{"compound": "InCo₂Ce₂", "space_group": "P4/mbm, no. 127", "method": "r2SCAN", "enthalpy of formation [eV/atom]": -0.20}
{"compound": "Ru₂LaNaO₆", "space_group": "R32, no. 155", "method": "r2SCAN", "enthalpy of formation [eV/atom]": -1.93}
{"compound": "cubic double perovskite WCdPb₂O₆", "method": "r2SCAN", "enthalpy of formation [eV/atom]": -1.66}
{"compound": "CsSr2NpO6", "space_group": "R3m", "method": "r2SCAN", "enthalpy of formation [eV/atom]": -2.79}
{"compound": "CrMn₂MgSe₄", "space_group": "I222, no. 23", "method": "PBE", "enthalpy of formation [eV/atom]": -0.53}
{"compound": "Pt₅Ca", "space_group": "P6/mmm, no. 191", "method": "r2SCAN", "enthalpy of formation [eV/atom]": -0.59}
{"compound": "WMnBr₄", "space_group": "C2, no. 5", "method": "r2SCAN+U+rVV10", "enthalpy of formation [eV/atom]": -0.69}
{"compound": "Mn₄LuCaSi₄", "space_group": "P4/mmm, no. 123", "method": "r2SCAN", "enthalpy of formation [eV/atom]": -0.53}
{"compound": "KIO₄", "space_group": "I4₁/amd, no. 141", "method": "r2SCAN", "enthalpy of formation [eV/atom]": -0.71, "lab value": "KIO4 (I41/a): formation enthalpy -0.807 eV/atom (298 K)"}
{"compound": "Zr₆MgLa₆F₄₄", "space_group": "F4̄3m, no. 216", "method": "PBE0", "enthalpy of formation [eV/atom]": -4.09}
{"compound": "Sc₄FeCdO₈", "space_group": "F4̄3m, no. 216", "method": "r2SCAN+U", "enthalpy of formation [eV/atom]": -3.19}
{"compound": "LiTaOsAl", "space_group": "F-43m", "method": "PBE", "enthalpy of formation [eV/atom]": -0.37}